1. cubic TiC (Fm-3m), Heᵢ, competing low-energy geometry, He_C plus the kicked-out C in an off-lattice position, He coordination: 6 Ti + 4 C, d(He–nearest ideal C site) = 0.43 Å: r2SCAN (remark: not checked against measurements) ΔE without ZPE vs. the lowest-energy r2SCAN site (He next to 6 Ti and 4 C, host C off-lattice) 0.08 eV
2. F-substituted a-HfO₂ that started with 6.7 OH per nm², with 5.0 F per nm² replacing OH, recoil ejection of HfF from the surface, HfF given 17.33 eV along the outward surface normal as one unit, bound by 3 Hf-O and 2 Hf-F bonds, Hf 1.91 Å beneath the top atom, 1.19 nm² cell, T = 0 K, one MD run, leaving fragment counted as the kicked atoms and any ligands that stayed on them, without those that detached: r2SCAN molecular dynamics (remark: a learned potential made the glass) fragment magnetic moment from atomic-sphere integration, t = 13.3 fs 0.00 μ_B, fragment magnetic moment from atomic-sphere integration, t = 26.8 fs 0.00 μ_B, fragment magnetic moment from atomic-sphere integration, t = 41.8 fs 0.00 μ_B, fragment magnetic moment from atomic-sphere integration, t = 64.3 fs 0.00 μ_B, fragment magnetic moment from atomic-sphere integration, t = 94.3 fs 0.00 μ_B, fragment magnetic moment from atomic-sphere integration, t = 130.3 fs 0.00 μ_B
3. amorphous 2:1:3 indium-gallium-zinc oxide, O atom (bonded to 2 In and 2 Zn; to 1 In and 2 Zn without the defect; 3.24 Å from the defect) at an O vacancy (charge +2; the missing O was bonded to 3 In and 1 Zn; nearest metals In at 2.1 Å, In at 2.4 Å, In at 2.7 Å, Zn at 2.8 Å and Zn at 3.4 Å): HSE06 on r2SCAN geometries (remark: such values missed their lab check; a learned potential made the glass; includes a lasting rearrangement of the glass) ¹⁷O quadrupole coupling C_Q (eQV_zz/h) 1.90 MHz
4. clean NiSi(010) (Pnma setting, b the shortest axis), C atom (bonded to H and 2 C, and to Ni of the surface; one of 2 alike) of adsorbed MgCp2 (with a ligand detached from its metal), 0.89 nm⁻² coverage: r2SCAN+rVV10 (remark: the thin slab distorts; the surface is metastable, as it has a lower form; partly dissociated, with a bond stretched by over 18%; at best metastable, as a reacted form is lower) d(C–H) 1.08 angstrom, lower end of the C–C bond-length range 1.39 angstrom, d_max(C–C) 1.44 angstrom, bond length between adsorbate C and surface Ni 2.34 angstrom, perpendicular height above the outermost heavy atom of the adsorbate-free substrate 2.6 angstrom
5. reaction Si3H8* + Cl* → SiH3SiH2SiH2* + HCl* on Ru/Si-terminated CsCl-type RuSi(110) precovered with 7.2 Cl per nm², surface cell area 0.97 nm²: r2SCAN+rVV10//rev-vdW-DF2 (remark: the same calculation in rev-vdW-DF2 missed its lab check on clean surfaces' barriers; the barrier may be too high, as the path starts above the reactants' lowest state; the layer rearranges into a higher form than its reference, and a lower one may exist; the barrier may be too low, as DFT didn't follow the whole path; the clean surface was searched harder than the layer; it binds differently on the clean surface) TS energy shift, covered minus clean surface, gas-referenced 4.00 eV
6. the reaction Al(CH3CH(CH2)CH3)2(dmap)* → Al(CH3CH(CH2)CH3)(dmap)* + CH3CH(CH2)CH3* on Al-terminated NiAl(100), dmap: 1-dimethylamino-2-propoxide: r2SCAN+rVV10//rev-vdW-DF2 (remark: the same calculation in rev-vdW-DF2 missed its lab check) activation barrier relative to the adsorbed reactant 0.42 eV, E_a,app (from the gas-phase reactant) -2.35 eV
7. reaction Al(CH3)2Cl* → Al(CH3)2* + Cl* on Al-terminated θ-CuAl2(001) precovered with 2.2 dmap per nm², 1.83 nm² cell, dmap: 1-dimethylamino-2-propoxide: harmonic transition-state theory on optB88-vdW//rev-vdW-DF2 (remark: the same calculation in rev-vdW-DF2 missed its lab check on clean surfaces' barriers; the surface itself rearranges; getting through the layer probably has a higher barrier; may be too fast, as any rise to the separated fragments isn't counted) log10(k_f/s⁻¹) at 200 °C 8.5, log10(k_f/s⁻¹) at 300 °C 9.1, log10(k_f/s⁻¹) at 400 °C 9.5, log10(s_r) at 300 °C, with s_r the reactive sticking coefficient without blocking by the layer 0.0
8. elementary step H₂* → 2H* on Mo(321) in the presence of 2.7 CH₂CHCH₂* per nm², surface cell area 1.11 nm²: RPBE//rev-vdW-DF2 (remark: not checked against measurements) energy of reaction with all species adsorbed separately -1.11 eV
9. amorphous 1:4:1 indium-gallium-zinc oxide, O atom (bonded to 2 Ga; to 3 Ga without the defect; 1.58 Å from the defect) at interstitial H (charge +1; as a hydroxyl; nearest metals Ga at 2.3 Å, Zn at 2.4 Å, Zn at 2.4 Å, Ga at 2.7 Å and Ga at 3.0 Å): r2SCAN (remark: not checked against measurements; a learned potential made the glass; without the cell's charged background, about 0.2 eV higher per unit of positive charge; with the core hole its sign may differ) initial-state O 1s core-level shift (CLS) from the mean O binding energy in the defect-free film -0.29 eV, change in the atom's initial-state O 1s binding energy on introducing the defect -0.30 eV
10. perovskite KNbO3, (110) film at 0% biaxial strain, space group R3m, pseudocubic axes a ≤ b, single domain at 0 K and fixed strain: r2SCAN+rVV10 with PBEsol's Born charges and ε∞ (remark: this method missed its lab check; the cell is polar, so this may be a frozen ferroelectric's response; one mode may be slightly unstable) average static permittivity ⟨ε_s⟩ 41.3, static out-of-plane permittivity 34.1, total (electronic + ionic) dielectric constant along a 41.0, total (electronic + ionic) dielectric constant along b 41.0, static permittivity parallel to the c axis 41.9
11. second intermediate in the aqueous cleavage of the Si-H bond of SiF3-H by NH2O⁻, 3 further explicit waters, etchant at 1 mol/L, associative path; at this point: adduct: ωB97M-V/SMD//B3LYP-D4 Wiberg bond order between the central Si and the leaving H 0.75, IAO net charge q(Si) of the central atom 1.72 e, IAO partial charge of the leaving hydrogen atom -0.32 e
12. bare Co(0001) surface, O atom (bonded to H and C) of intact adsorbed EtCOOH, 1.19 nm⁻² coverage: PBEsol ΔSCF on r2SCAN+rVV10 geometries (remark: its lab check passed, but had no case like this) BE(O 1s) relative to the Fermi edge with single-line experimental calibration 533.54 eV
13. Cr solute at the (11-23)[1-100] symmetrical tilt grain boundary in hcp Ru, 0.83 nm² per solute atom: r2SCAN (remark: this method missed its lab check) ΔE_seg for the most stable segregation site, bulk Ru substitutional reference (negative = attractive) -0.35 eV
14. HfZrO4 (Pc), Al on Hf's site next to Al on Zr's site, polar orthorhombic phase, Hf and Zr in alternate (001) planes, charge -1, spin 1/2, about C1 symmetry, nucleus: Zr with 7 O at 2.01 to 2.40 Å, 2.4 Å from the atom with the most spin: DD-PBE0 on HSE06 geometries (remark: this charge is never the stable one) ⁹¹Zr quadrupole coupling constant C_Q -51.3 MHz, site spin magnetisation (Voronoi-cell integration) -0.007 electrons
15. CoSi2 (Fm-3m), cleavage through a sheet of C on Si sites in the (111) plane, fluorite-type structure, 2.05 C per nm² or 1 per 4 primitive cells of the plane, neutral cell, cut between atomic planes 1.53 Å apart, with Si outermost on both sides, with C on the relaxed surface after cleaving: r2SCAN (remark: r2SCAN probably overstates the clean faces' magnetism) Bader charge on C -0.98 e, nearest C–Co separation 1.795 angstrom, height of carbon relative to the outermost substrate atom -0.30 angstrom
16. GaP, (Hᵢ–V_Ga) defect complex, charge -1, spin 1/2, about Cs symmetry, nucleus: Ga with 4 P at 2.34 to 2.39 Å, 5.83 Å from the atom with the most spin, mean of 2 alike: DD-PBE0 on HSE06 geometries site spin magnetisation (Voronoi-cell integration) 0.014 electrons
17. Si(001) with an overlayer of HfO₂, added F atom (bonded to 1 Si at 1.61 Å; 0.9 Å into the amorphous HfO2 from the interface) at a Si dangling bond (backed by three Si) with added F (charge 0; 0.1 Å into the amorphous HfO2 from the interface) in a stack: HSE06 ΔSCF (remark: atoms' shifts narrowly missed their lab check; one small model of the interface) Si-VBM-referenced F 1s binding energy E_b with single-line calibration to experiment 684.94 eV
18. reactant complex (RC) for the ligand-exchange reaction RhHCl₂ + AlH₃ → RhH₂Cl + AlH₂Cl in the gas phase, spin triplet: r2SCAN-D4//ωB97X-D3(BJ) (remark: not checked against measurements) ΔH_298 with respect to the isolated reactants -115.1 kJ mol⁻¹
19. cubic Al (Fm-3m), random distribution of Ar on the Al sublattice, c = 2.9/100 per lattice site, no phonons, direction-averaged: PBEsol + Kubo-Greenwood (remark: many defects may have changed form on relaxing) residual (zero-temperature) resistivity 9.7 uOhm cm, residual resistivity per unit defect concentration 3.4 μΩ cm per % of sites
20. the reaction WOF4* → WOF3* + F* on Si-terminated tetragonal WSi2(112) precovered with 3.2 N(CH3)2 per nm², 1.24 nm² cell: harmonic transition-state theory on r2SCAN+rVV10//rev-vdW-DF2 (remark: the same calculation in rev-vdW-DF2 missed its lab check on clean surfaces' barriers; any barrier to entering the layer is left out; DFT didn't follow the whole path; may be too fast, as any rise to the separated fragments isn't counted) log10(s_r) at 300 °C, with s_r the reactive sticking coefficient without blocking by the layer -1.2
21. bixbyite In₂O₃, Cu_In, In(S₆) site, q = +2: HSE06 (partly with r2SCAN force constants) + T-matrix (remark: not checked against measurements; the defect's scattering is probably a little low; a charged defect's resonance can depend on the cell's size) f_res,min from the phonon scattering phase shifts, sharp or broad resonance 4.7 THz
22. wurtzite ZnO (P63mc), Cu on Zn's site next to In on Zn's site, charge +1, spin 1/2, about C1 symmetry, nucleus: In with 4 O at 2.03 to 2.06 Å, part of the defect, 3.39 Å from the atom with the most spin: r2SCAN on HSE06 geometries (remark: rough, as it's sensitive to the k-mesh; the isotropic part lacks core polarization) A_iso(¹¹⁵In) -8.67 MHz, ¹¹⁵In dipolar hyperfine coupling T (A∥ = A_iso + 2T) 0.40 MHz
23. cubic Al₂Pt (Fm-3m), Be_Al: PBEsol on r2SCAN geometries (remark: not checked against measurements) heat of solution of beryllium (references: bulk Be and bulk Al) 1.22 eV
24. GaAs(110), with one OH on each top Ga and one H on each top As, band of the torsion of OH bonded to Ga (mixed with the skeletal bend at Mo bonded to Cl and three O; the 3rd highest in wavenumber of 3 such; one mode per cell) at the reacting site after the step O-H* + MoO2Cl2 → O-MoO2Cl* + HCl, 1.4 nm² cell: r2SCAN+rVV10 (remark: the product may have lower forms; less sure, as it couples to atoms that were held) harmonic vibrational frequency 323 cm^-1, harmonic frequency of the deuterated isotopologue (D replacing H) 243 cm^-1
25. rutile SnO₂ (P4₂/mnm), interstitial vanadium diffusion, path: the lowest for long-range travel along one line, charge +3: HSE06 (remark: not checked against measurements) migration energy ΔE_m 0.78 eV, pressure derivative of the migration barrier, dE_m/dP 2.7 Å^3
26. hexagonal NbN (P-6m2), Mn_N: optB86b-vdW on r2SCAN geometries (remark: not checked against measurements) defect formation energy of dissolved Mn, chemical potentials set by bulk Mn and N₂ 7.23 eV
27. indium zinc oxide (amorphous, 5 In per 1 Zn), O atom (neighbours In at 2.08 Å (which has 6 O), In at 2.22 Å (6 O), Zn at 2.25 Å (5 O), In at 2.27 Å (6 O)), defect-free, melt-quenched sample 2, broadened by 1 eV, energy scale aligned to the experimental peak of ZnO: r2SCAN with a full core hole (remark: such values missed their lab check; a learned potential made the glass) X-ray absorption onset E_onset at the O K edge (0.25 Mb criterion) 531.08 eV, O K-edge XAS centroid (528–548 eV) 538.30 eV, O K-edge XANES peak energy (peak 1 of 5) 532.9 eV, O K-edge NEXAFS peak energy (2nd peak out of 5) 535.7 eV, position of the 3rd of 5 oxygen K-edge X-ray absorption peaks 537.9 eV, O K-edge XAS peak position (4th of 5 peaks) 540.5 eV
28. amorphous 2:3:1 indium-gallium-zinc oxide, O atom (bonded to 1 In and 2 Ga at 1.83 to 2.10 Å), defect-free, melt-quenched sample 3: r2SCAN (remark: such values missed their lab check; a learned potential made the glass) ¹⁷O quadrupole coupling C_Q (eQV_zz/h) 4.78 MHz, asymmetry η_Q of the quadrupole coupling tensor 0.08
29. reaction SiH2Cl2* → SiH2Cl* + Cl* on Si-terminated IrSi(011) (axes b < a < c) precovered with 4.4 PF3 per nm², surface cell area 1.57 nm²: optB88-vdW//rev-vdW-DF2 (remark: the same calculation in rev-vdW-DF2 missed its lab check on clean surfaces' barriers) activation barrier relative to the adsorbed reactant 1.10 eV, E_a,rev (from separately adsorbed products) 1.51 eV, E_a,app (from the gas-phase reactant) 0.63 eV
30. Cu (Fm-3m), ordered substitutional alloy with Ru occupying 1/16 of the Cu sites, Cu₁₅Ru (neutral, Im-3m), loaded in tension along [110] with the transverse and shear stresses relaxed: r2SCAN (remark: run without spin, though a magnetic state lies lower at the highest stress) volume change at 10% tensile strain 1.2 %
31. monoclinic ZnGaInO₄ (P2/m), (V_Ga–Hf_In) defect complex, ordered cation arrangement, In site with 6 O at 2.19 Å on average, magnetization 0 μB in charge state +2, 1 μB in charge state +1, metastable geometry in both charge states +2 and +1: HSE06 (remark: the same atoms are lower as another defect; the spin is unsure; may be a broken-symmetry spin state; the carrier changes its orbital on the way; such barriers missed their lab check, and real ones can be far lower) Marcus barrier height for hole trapping at the defect with charge +1 0.03 eV
32. amorphous 2:1:2 indium-gallium-zinc oxide, Zn atom (bonded to 4 O; 3.43 Å from the defect) at an O vacancy (charge 0; the missing O was bonded to 1 In, 1 Ga and 1 Zn; nearest metals Ga at 1.6 Å, In at 1.6 Å, Zn at 2.0 Å, In at 3.3 Å and Zn at 3.4 Å): LAK on r2SCAN geometries (remark: such values missed their lab check; a learned potential made the glass; the sign means little, as η is near 1) ⁶⁷Zn NQCC (C_Q) -19.4 MHz